DFT results

defect complex of an oxygen vacancy and an added nitrogen atom near the a-SiO2/a-InGaZnO4 heterointerface (model 2), distance from interface 1 into the amorphous InGaZnO4: 1.2 Å
functional: HSE06
remark: one site in one model; a metastable level; the glass itself may hold the carrier; this method missed its lab check
E(+2/+1) − EV, with EV of amorphous InGaZnO4: 0.98 eV

oxygen vacancy with incorporated nitrogen near the interface between amorphous Al2O3 and the amorphous InGaZnO4 beneath it, distance from interface 1 into the amorphous InGaZnO4: 2.4 Å
functional: HISS
remark: one site in one model; a metastable level in HSE06; the same calculation in HSE06 missed its lab check
E(0/-1) − EV, with EV of amorphous InGaZnO4: 2.33 eV